First-principles data

| Crystal | Symmetry | Case | Method | Result |
|---|---|---|---|---|
| Cs2NaVO4 | P21/m | - | HSE06 | calculated lowest direct band-gap energy E_dir 5.767 eV |
| delafossite silver indium oxide | - | Ca-on-Ag substitution, 1 in 7 | PET-OMat-S+D3(BJ) (machine-learned potential) | ΔE_sub -3.62 eV |
| Mg2PdIn | P4/mmm | - | r²SCAN | mean atomic volume 18.5 A^3/atom |
| Pb6S5Te | P2/m | (110) surface, 7.3 Å film | MACE-MPA-0 (machine-learned potential) | γ_surf 0.25 J/m^2 |
| Sc5Al3 | I4/mmm | (100) face, 6.5 Å film | r²SCAN | mean nearest-neighbor separation 2.932 Å; slab thickness d between the centres of the outermost atoms 4.618 Å; shortest interatomic distance 2.893 Å |
| chalcopyrite cadmium tin phosphide | I-42d | Ni-on-Sn substitution, 1 in 8 | r²SCAN+rVV10 | ΔE_sub 1.57 eV |
| Sr4O3F2 | C2/m | - | HSEsol | calculated lowest direct band-gap energy E_dir 4.712 eV |
| Hf3Nb3SnSi | R-3 | - | BEEF-vdW | average DOS within approximately ±0.4 eV of the Fermi level 0.990 states/eV per atom |